Calculated properties

Compound  Symmetry  Case  Functional  Remark  Substitution energy [eV]
Th2SbN2  I4/mmm  In substituting for Sb, under -2% of biaxial strain in the (001) plane, 1 in 5  GGA-PBEsol  -  1.09
WMoS2Se2  No. 156  As substituting for S (next to 3 W), 1 in 8  PET-MAD-S 1.6+D3(BJ) (machine-learned potential)  -  1.68
HfMoC  No. 156  B substituting for C, 1 in 9  RPBE  doubtful: it includes the strain energy of another functional's geometry  0.63
BiSbSeTe2  No. 1  Pb substituting for Bi (next to 1 Se and 5 Te), 1 in 6  r²SCAN  doubtful: it includes the strain energy of another functional's geometry  -0.04
Sc2PBr3  No. 123  S substituting for P, 1 in 4  PET-OMAD-S (machine-learned potential)  -  -1.84
TiNbRu4Al2  No. 123  Ga substituting for Al (site 1 of 2), 1 in 8  PET-OMat-S (machine-learned potential)  -  0.59
LiIr  No. 187  Pt substituting for Ir, 1 in 18  GGA-PBE  doubtful: it includes the strain energy of another functional's geometry  -0.65
ordered GaSe0.25S0.75  No. 156  Br substituting for Se, under -2.4% of biaxial strain in the (0001) plane, 1 in 4  PET-OMat-S+D3(BJ) (machine-learned potential)  -  0.13